* aluminum carbide AlC<sub>2</sub> (P6/mmm, hexagonal), constrained to the AlB<sub>2</sub> lattice: LDA D(E) averaged from about 0.2 eV below to about 0.2 eV above E<sub>F</sub> 0.429 states/eV per atom, mean Fermi velocity ⟨v<sub>F</sub>⟩ 8.491 10⁵ m/s
* VAu<sub>4</sub> intermetallic (I4/mmm, tetragonal), -3% (001) biaxial strain: LDA D(E) averaged from about 0.2 eV below to about 0.2 eV above E<sub>F</sub> 0.554 states/eV per atom, mean biaxial stress (tension positive) -5.194 GPa